DFT results

Crystal  System  Functional  Remark  Result
gaseous TiCl(NH2)  name: amidochlorotitanium  binary-encounter-Bethe (BEB) theory on Hartree-Fock orbitals with an ωB97M-V threshold  not checked against measurements; Hartree-Fock's electronic state may differ from DFT's  peak total electron-impact ionization cross section 9.65 Å²; electron energy at the peak of the ionization cross section 73 eV
gaseous WFCl3  name: trichlorofluorotungsten  binary-encounter-Bethe (BEB) theory on Hartree-Fock orbitals with an ωB97M-V threshold  not checked against measurements; Hartree-Fock's electronic state may differ from DFT's  peak total electron-impact ionization cross section 13.8 Å²; electron energy at the peak of the ionization cross section 78 eV
gaseous CoCl  name: cobalt monochloride  binary-encounter-Bethe (BEB) theory on Hartree-Fock orbitals with an ωB97M-V threshold  not checked against measurements; its ionization threshold is unsure; Hartree-Fock's electronic state may differ from DFT's  peak total electron-impact ionization cross section 6.58 Å²; electron energy at the peak of the ionization cross section 68 eV
gaseous SnMeI2  name: diiodo(methyl)tin  binary-encounter-Bethe (BEB) theory on Hartree-Fock orbitals with an ωB97M-V threshold  not checked against measurements  peak total electron-impact ionization cross section 17.4 Å²; electron energy at the peak of the ionization cross section 55 eV
gaseous SnF2I  name: difluoroiodotin  binary-encounter-Bethe (BEB) theory on Hartree-Fock orbitals with an ωB97M-V threshold  not checked against measurements  peak total electron-impact ionization cross section 9.47 Å²; electron energy at the peak of the ionization cross section 73 eV
gaseous InHCl  name: chlorohydridoindium  binary-encounter-Bethe (BEB) theory on Hartree-Fock orbitals with an ωB97M-V threshold  not checked against measurements  peak total electron-impact ionization cross section 7.85 Å²; electron energy at the peak of the ionization cross section 68 eV
gaseous ReO2Cl2  name: dichlorodioxorhenium  binary-encounter-Bethe (BEB) theory on Hartree-Fock orbitals with an ωB97M-V threshold  not checked against measurements; its ionization threshold is unsure; Hartree-Fock's electronic state may differ from DFT's  peak total electron-impact ionization cross section 11.6 Å²; electron energy at the peak of the ionization cross section 85 eV
gaseous B(CF3)2  name: bis(trifluoromethyl)boron  binary-encounter-Bethe (BEB) theory on Hartree-Fock orbitals with an ωB97M-V threshold  not checked against measurements  peak total electron-impact ionization cross section 9.61 Å²; electron energy at the peak of the ionization cross section 120 eV
gaseous HNEtMe  name: ethylmethylamine  binary-encounter-Bethe (BEB) theory on Hartree-Fock orbitals with an ωB97M-V threshold  -  peak total electron-impact ionization cross section 10.8 Å²
gaseous SnMe3(GeH3)  name: (germyl)trimethyltin  binary-encounter-Bethe (BEB) theory on Hartree-Fock orbitals with an ωB97M-V threshold  not checked against measurements  peak total electron-impact ionization cross section 17.6 Å²; electron energy at the peak of the ionization cross section 64 eV
gaseous ZnH(iPr)  name: hydrido(isopropyl)zinc  binary-encounter-Bethe (BEB) theory on Hartree-Fock orbitals with an ωB97M-V threshold  not checked against measurements  peak total electron-impact ionization cross section 11.5 Å²; electron energy at the peak of the ionization cross section 75 eV
gaseous GaHBr2  name: dibromohydridogallium  binary-encounter-Bethe (BEB) theory on Hartree-Fock orbitals with an ωB97M-V threshold  not checked against measurements  peak total electron-impact ionization cross section 10.9 Å²; electron energy at the peak of the ionization cross section 64 eV
gaseous Al(NMe2)  name: (dimethylamido)aluminium  binary-encounter-Bethe (BEB) theory on Hartree-Fock orbitals with an ωB97M-V threshold  not checked against measurements  peak total electron-impact ionization cross section 11.3 Å²; electron energy at the peak of the ionization cross section 66 eV
gaseous SiF2Br  name: bromodifluorosilyl radical  binary-encounter-Bethe (BEB) theory on Hartree-Fock orbitals with an ωB97M-V threshold  not checked against measurements  peak total electron-impact ionization cross section 7.79 Å²; electron energy at the peak of the ionization cross section 82 eV
gaseous Sb(OH)2  name: dihydroxoantimony  binary-encounter-Bethe (BEB) theory on Hartree-Fock orbitals with an ωB97M-V threshold  not checked against measurements  peak total electron-impact ionization cross section 7.55 Å²; electron energy at the peak of the ionization cross section 76 eV
gaseous CoO  name: cobalt monoxide  binary-encounter-Bethe (BEB) theory on Hartree-Fock orbitals with an ωB97M-V threshold  not checked against measurements; Hartree-Fock's electronic state may differ from DFT's  peak total electron-impact ionization cross section 4.53 Å²; electron energy at the peak of the ionization cross section 90 eV
gaseous IrCp(NH3)  name: ammine(cyclopentadienyl)iridium  binary-encounter-Bethe (BEB) theory on Hartree-Fock orbitals with an ωB97M-V threshold  not checked against measurements; Hartree-Fock's electronic state may differ from DFT's  peak total electron-impact ionization cross section 22.7 Å²; electron energy at the peak of the ionization cross section 69 eV
gaseous SnOBr  name: bromooxotin  binary-encounter-Bethe (BEB) theory on Hartree-Fock orbitals with an ωB97M-V threshold  not checked against measurements  peak total electron-impact ionization cross section 8.93 Å²; electron energy at the peak of the ionization cross section 64 eV
gaseous disilazane  -  binary-encounter-Bethe (BEB) theory on Hartree-Fock orbitals with an ωB97M-V threshold  -  peak total electron-impact ionization cross section 10.4 Å²
gaseous NMe2  name: dimethylaminyl radical  binary-encounter-Bethe (BEB) theory on Hartree-Fock orbitals with an ωB97M-V threshold  its ionization threshold is unsure  peak total electron-impact ionization cross section 7.44 Å²
gaseous MoCl(PMe3)2  name: chlorobis(trimethylphosphine)molybdenum  binary-encounter-Bethe (BEB) theory on Hartree-Fock orbitals with an ωB97M-V threshold  not checked against measurements; Hartree-Fock's electronic state may differ from DFT's  peak total electron-impact ionization cross section 33.8 Å²; electron energy at the peak of the ionization cross section 69 eV
gaseous SiMe3Br  name: bromotrimethylsilane  binary-encounter-Bethe (BEB) theory on Hartree-Fock orbitals with an ωB97M-V threshold  not checked against measurements  peak total electron-impact ionization cross section 15.9 Å²; electron energy at the peak of the ionization cross section 68 eV
gaseous Zn(NCO)  name: (isocyanato)zinc  binary-encounter-Bethe (BEB) theory on Hartree-Fock orbitals with an ωB97M-V threshold  not checked against measurements  peak total electron-impact ionization cross section 7.05 Å²; electron energy at the peak of the ionization cross section 90 eV
gaseous NiCpF  name: (cyclopentadienyl)fluoronickel  binary-encounter-Bethe (BEB) theory on Hartree-Fock orbitals with an ωB97M-V threshold  not checked against measurements; its ionization threshold is unsure; Hartree-Fock's electronic state may differ from DFT's  peak total electron-impact ionization cross section 13.1 Å²; electron energy at the peak of the ionization cross section 89 eV